First-principles data

| Formula | Case | Functional | Result |
|---|---|---|---|
| gaseous Ir(CO)4 | name: tetracarbonyliridium | ωB97X-D3(BJ) | distance from central Ir to ligand C 1.932 Å; smallest ∠(C–Ir–C) 93 deg; largest ∠C–Ir–C 152 deg |
| the transition state of the gas-phase protolysis Ir(MeCp)(cod) + HCl → Ir(cod)Cl + MeCpH | singlet path; MeCpH: 1-methylcyclopentadiene, cod: 1,5-cyclooctadiene | ωB97X-D3(BJ) | bond-breaking Ir···C distance 2.20 Å; order of the breaking iridium-carbon bond from Mayer analysis 1.87; bond-breaking H···Cl distance 2.02 Å; order of the breaking hydrogen-chlorine bond from Mayer analysis 0.22; length of the forming Ir–Cl bond 3.51 Å; Ir–Cl Mayer bond order (forming bond) 0.18 |
| gaseous Ir(CO) | name: carbonyliridium | ωB97X-D3(BJ) | internuclear separation R(Ir–C) 1.776 Å |
| the reactant complex of the gas-phase ligand exchange Ir(EtCp)(chd) + AlCl3 → Ir(chd)Cl + Al(EtCp)Cl2 | singlet; chd: 1,3-cyclohexadiene | ωB97X-D3(BJ) | Ir-C internuclear distance for the bond broken in going from reactants to products 2.21 Å; Mayer bond order of the Ir–C bond broken in the reaction 1.90; Al-Cl internuclear distance for the bond broken in going from reactants to products 2.10 Å; Mayer bond order of the Al–Cl bond broken in the reaction 1.16; Ir-Cl bond distance (bond that forms during the reaction) 5.09 Å; Ir–Cl Mayer BO (bond made in the reaction) 0.00 |
| the gas-phase protolysis Ir(EtCp)(cod) + HCl → Ir(cod)Cl + EtCpH | EtCpH: 1-ethylcyclopentadiene, cod: 1,5-cyclooctadiene | ωB97X-D3(BJ) | length of the first reactant's iridium–carbon bond undergoing reaction 2.21 Å; Ir–C Mayer bond order in the first reactant (reacting bond) 1.95; Hirshfeld atomic charge on iridium in reactant 1 0.19 e; length of the reacting H–Cl bond in the second reactant 1.28 Å; H–Cl Mayer bond order in the second reactant (reacting bond) 0.99 |